DFT results

With r²SCAN, we obtain for HfZr2VN4 (space group P-6m2) a resistivity ρ at 300 K of 87 μΩ-cm.
With PET-OMat-S (machine-learned potential), we obtain for K2PbSnP2 (space group P3m1) a lowest optical-branch frequency at the BZ center (negative for an imaginary mode) of 31.05 cm-1.
Calculations on NaLaVO4 (space group P4/nmm) (-2.25% uniaxial strain along [001]) with PBEsol (remark: not the ground state) yield a density of electronic states g(E) within roughly 0.4 eV on either side of the Fermi level of 0.465 states/eV per atom, a spin polarization near the Fermi level of 65.48 %, a maximum site-projected spin moment of 0.548 μB, an E_strained − E_unstrained of 1.723 meV/atom and a uniaxial stress (tension positive) of -2.049 GPa.
Calculations on Ga2AlB2P5 (space group R3m) with PET-OMAD-S (machine-learned potential) yield a lowest optical-branch frequency at the BZ center (negative for an imaginary mode) of 60.32 cm-1.